First-principles data

r²SCAN gives AgAsSeO₆ (P312) an occupation n_4d per Ag atom of 9.9, a DOS-weighted average of E − E_VBM over occupied Ag 4d states of -1.10 eV, an occupation n_4s per As atom of 0.7, a DOS-weighted average of E − E_VBM over occupied As 4s states of -11.32 eV, an occupation n_4p per As atom of 1.1 and a DOS-weighted average of E − E_VBM over occupied As 4p states of -6.99 eV.

r²SCAN predicts that In₅Cu₂Sr (Immm) has a principal component of the electric field gradient at the strontium site of 2.12 ×10²¹ V/m², a strontium electric field gradient (EFG) asymmetry parameter of 0.47, an unsigned quadrupole coupling constant (QCC) of Sr of 15.6 MHz, a position of the highest-frequency peak in the strontium NQR spectrum of 2.56 MHz, a principal component of the electric field gradient at the copper site of 1.10 ×10²¹ V/m² and a copper electric field gradient (EFG) asymmetry parameter of 0.21.